Simulation summary

[DFT (LDA)] ordered Mo₀.₂₅W₀.₇₅O₂ (space group Pm3̄m) (remark: doubtful: a missing or small moment may come from starting with too little spin, or none): maximum local spin moment = 1.253 Bohr magnetons
[r²SCAN+rVV10] VWSe₃Te (space group P3m1), using the TaWSe₃Te cell parameters: maximum local spin moment = 1.109 Bohr magnetons
[hybrid DFT (HSE06)] Fr₂MoOI₅ (space group I4mm) (remark: not the ground state): maximum local spin moment = 0.474 Bohr magnetons
[PBEsol+SOC] TiAgF₆ (space group P1̄): maximum local spin moment = 0.582 Bohr magnetons, maximum absolute m_orb over all atomic sites = 0.110 Bohr magnetons
[SCAN] Ca₂ZrMnO₆ (space group Fm3̄m) (remark: not the ground state): maximum local spin moment = 2.655 Bohr magnetons
[MS0] KRhF6 (space group R-3), at 10 GPa: maximum local spin moment = 1.211 Bohr magnetons
[hybrid DFT (HSE06)] sodium manganese trichloride (space group R3̄), under biaxial strain of +3% in the (112̄0) plane, other dimensions fixed: maximum local spin moment = 4.644 Bohr magnetons, E_strain = 7.779 meV per atom, half-trace of the in-plane stress tensor (compression negative) = 1.610 GPa
[r²SCAN+D3(BJ)-ATM] Mg₂Sc₂MoWO₈ (space group C2/m), under an applied pressure of 5 GPa (remark: not the ground state): maximum local spin moment = 1.501 Bohr magnetons
[HSEsol] Cu₂TiSnO₆ (space group Pmm2) (remark: not the ground state): maximum local spin moment = 0.762 Bohr magnetons
[DFT (r2SCAN)] CaMnF₆ (space group R3̄), +1% isotropic strain within the (0001) plane: maximum local spin moment = 2.568 Bohr magnetons, E_strain = 0.142 meV per atom, half-trace of the in-plane stress tensor (compression negative) = 0.153 GPa
[TASK] Fe2BiSbO8 (space group Immm), +2.4% uniaxial strain along [100]: maximum local spin moment = 4.261 Bohr magnetons
[hybrid DFT (HSE06)] EuBi₂O₄I (space group P4/mmm): maximum local spin moment = 5.994 Bohr magnetons